Within transition-state theory on rev-vdW-DF2//r2SCAN+rVV10, the reaction [C4H9S]* + Hf(MeCp)2Me2 → Me* + [C4H9S]Hf(MeCp)2Me (Hf(MeCp)2Me2 = dimethylbis(methylcyclopentadienyl)hafnium) at a full inhibitor layer of butanethiol (bound by BuSH + OH* → C4H9S* + H2O; 3.3 per nm²), less one molecule per cell, on OH-terminated amorphous HfO₂ (6.7 OH nm⁻²) (in-plane cell area 1.19 nm², pressure of the gas 10 Pa) (remark: not checked against measurements; one patch of a glass that a learned potential made; with estimated vibrations) is found to have a log10 of the surface reaction rate constant relative to the adsorbed state, k in s⁻¹, T = 250 °C of -1.8. Within transition-state theory on HSE06-D3(BJ)//r2SCAN+rVV10, the reaction O-[C4H12NSi]* + Ru(acac)3 → O-Ru(acac)2* + [C4H12NSi]acac (Ru(acac)3 = tris(acetylacetonato)ruthenium) at a full inhibitor layer of bis(dimethylamino)dimethylsilane (bound by SiMe2(NMe2)2 + H* → SiC4H12N* + C2H7N; 2.1 per nm²), less one molecule per cell, on OH-terminated amorphous SiO₂ (4.1 OH nm⁻²) (in-plane cell area 1.45 nm², pressure of the gas 10 Pa) (remark: not checked against measurements; one patch of a glass that a learned potential made; the reference layer relaxed to a lower form; the slab has a lower form; with estimated vibrations) is found to have a log10 of the surface reaction rate constant relative to the adsorbed state, k in s⁻¹, T = 250 °C of -25.2. The reaction [C4H9N]H* + HfCp(NMe2)3 → [C4H9N]Hf(C5H5)(NMe2)2* + HNMe2 (HfCp(NMe2)3 = (cyclopentadienyl)tris(dimethylamido)hafnium) at a full inhibitor layer of butylamine (bound by BuNH2 → C4H10N* + ½ H2; 2.5 per nm²) on bare Ru(0001) surface (in-plane cell area 1.57 nm², pressure of the gas 10 Pa) was studied in transition-state theory on optB88-vdW//r2SCAN+rVV10 (remark: not checked against measurements; an unconfirmed saddle; with estimated vibrations), where its log10 of the surface reaction rate constant relative to the adsorbed state, k in s⁻¹, T = 250 °C equals -3.6. Within transition-state theory on optB88-vdW//r2SCAN+rVV10, the reaction RuCpEt(CO)2 → Ru(C5H5)(CO)2* + Et* (RuCpEt(CO)2 = dicarbonyl(cyclopentadienyl)(ethyl)ruthenium) on bare W(110) surface (in-plane cell area 1.13 nm², pressure of the gas 10 Pa) (remark: r2SCAN+rVV10 missed its lab check on sticking probabilities; with estimated vibrations) is found to have a log10 of the surface reaction rate constant relative to the adsorbed state, k in s⁻¹, T = 250 °C of 8.5. Within transition-state theory on HSE06-D3(BJ)//r2SCAN+rVV10, the reaction N-H* + HfCp(OMe)3 → N-Hf(OMe)3* + CpH (HfCp(OMe)3 = (cyclopentadienyl)trimethoxohafnium) on a-Si₃N₄ with 4.3 NH₂/nm² and 4.3 NH/nm² (in-plane cell area 1.16 nm², pressure of the gas 10 Pa) (remark: r2SCAN+rVV10 missed its lab check on sticking probabilities; its edge-sharing tetrahedra may be unusually reactive; one patch of a glass that a learned potential made; the slab has a lower form; with estimated vibrations) is found to have a log10 of the surface reaction rate constant relative to the adsorbed state, k in s⁻¹, T = 250 °C of 2.3. The reaction O-H* + Hf(NMe2)4 → O-Hf(NMe2)3* + HNMe2 (Hf(NMe2)4 = tetrakis(dimethylamido)hafnium) at a full inhibitor layer of aniline (bound by aniline + OH* → C6H6N* + H2O; 3.6 per nm²), less one molecule per cell, on wz-CoO(0001) with 5.7 bridging OH nm⁻², as a model of the native oxide on cobalt (in-plane cell area 1.40 nm², pressure of the gas 10 Pa) was studied in transition-state theory on rev-vdW-DF2//r2SCAN+rVV10 (remark: not checked against measurements; the reference layer relaxed to a lower form; this method nearly closes the oxide's gap; with estimated vibrations), where its log10 of the surface reaction rate constant relative to the adsorbed state, k in s⁻¹, T = 250 °C equals 0.5. The reaction O-H* + RuO4 → O* and (RuO4·H)* on amorphous WO₃ with an OH density of 4.1 nm⁻², as a model of native W oxide (in-plane cell area 1.46 nm², pressure of the gas 10 Pa) was studied in transition-state theory on rev-vdW-DF2//r2SCAN+rVV10 (remark: this method missed its lab check on sticking probabilities; one patch of a glass that a learned potential made; with estimated vibrations), where its log10 of the surface reaction rate constant relative to the adsorbed state, k in s⁻¹, T = 250 °C equals 0.2. The reaction Mo(CO)6 → MoC6O6* (in which its C bonds to the surface's O) on hydroxylated m-ZrO₂(1̄11), bridging OH coverage 4.5 nm⁻² (in-plane cell area 1.33 nm², pressure of the gas 10 Pa) was studied in transition-state theory on optB88-vdW//r2SCAN+rVV10 (remark: r2SCAN+rVV10 missed its lab check on sticking probabilities; with estimated vibrations), where its log10 of the surface reaction rate constant relative to the adsorbed state, k in s⁻¹, T = 250 °C equals 4.4. The reaction Mo(cht)(CO)3 → Mo(cht)(CO)2* + CO (Mo(cht)(CO)3 = tricarbonyl(cycloheptatriene)molybdenum) at a full inhibitor layer of acetic acid (bound by AcOH + OH* → C2H3O2* + H2O; 5.4 per nm²) on OH-terminated amorphous Al₂O₃ (7.2 OH nm⁻²) (in-plane cell area 1.11 nm², pressure of the gas 10 Pa) was studied in transition-state theory on HSE06-D3(BJ)//r2SCAN+rVV10 (remark: not checked against measurements; a surface atom is drawn up, over an unknown barrier; from a constrained structure, not a true saddle; one patch of a glass that a learned potential made; the reference layer relaxed to a lower form; the slab has a lower form; with estimated vibrations), where its log10 of the surface reaction rate constant relative to the adsorbed state, k in s⁻¹, T = 250 °C equals -25.8. The reaction [C2H3O2]* + Hf(NMe2)4 → NMe2* + [C2H3O2]Hf(NMe2)3* (Hf(NMe2)4 = tetrakis(dimethylamido)hafnium) at a full inhibitor layer of acetic acid (bound by AcOH → C2H3O2* + ½ H2; 6.7 per nm²) on bare Cu(111) surface (in-plane cell area 1.48 nm², pressure of the gas 10 Pa) was studied in transition-state theory on optB88-vdW//r2SCAN+rVV10 (remark: not checked against measurements; a lower path may exist; from a constrained structure, not a true saddle; with estimated vibrations), where its log10 of the surface reaction rate constant relative to the adsorbed state, k in s⁻¹, T = 250 °C equals -16.4. The reaction MoCl5 → MoCl4* + Cl* at a full inhibitor layer of butylphosphonic acid (bound by BuPO3H2 + OH* → PC4H10O3* + H2O; 4.7 per nm²) on amorphous Ta2O5 with 4.7 OH per nm² (1.27 nm² cell, gas at 10 Pa) was studied in transition-state theory on optB88-vdW//r2SCAN+rVV10 (remark: not checked against measurements; from a constrained structure, not a true saddle; one patch of a glass that a learned potential made; the slab has a lower form; with estimated vibrations), where its log10 of the surface reaction rate constant relative to the adsorbed state, k in s⁻¹, T = 400 °C equals -29.2. The reaction BuSH → SH* + C4H9* (BuSH = butanethiol) on bare (100) face of TiN (in-plane cell area 1.16 nm², pressure of the gas 10 Pa) was studied in transition-state theory on rev-vdW-DF2//r2SCAN+rVV10 (remark: this method missed its lab check on sticking probabilities; with estimated vibrations), where its log10 of the surface reaction rate constant relative to the adsorbed state, k in s⁻¹, T = 250 °C equals 3.9. Within transition-state theory on optB88-vdW//r2SCAN+rVV10, the reaction [C4H9S]* + Mo(cht)(CO)3 → [C4H9S]Mo(cht)(CO)2* + CO (Mo(cht)(CO)3 = tricarbonyl(cycloheptatriene)molybdenum) at a full inhibitor layer of butanethiol (bound by BuSH → C4H9S* + ½ H2; 5.9 per nm²), less one molecule per cell, on bare Mo(110) surface (in-plane cell area 1.54 nm², pressure of the gas 10 Pa) (remark: not checked against measurements; a structure isn't fully relaxed; from a constrained structure, not a true saddle; with estimated vibrations) is found to have a log10 of the surface reaction rate constant relative to the adsorbed state, k in s⁻¹, T = 250 °C of -37.4. The reaction AsH3 → AsH2* + H* (opening one of the surface's Si-Si bonds) on Si(110) at 1 ML H coverage (one H on every top-layer Si) (in-plane cell area 1.25 nm², pressure of the gas 10 Pa) was studied in transition-state theory on HSE06-D3(BJ)//r2SCAN+rVV10 (remark: r2SCAN+rVV10 missed its lab check on sticking probabilities; with estimated vibrations), where its log10 of the surface reaction rate constant relative to the adsorbed state, k in s⁻¹, T = 250 °C equals -7.8.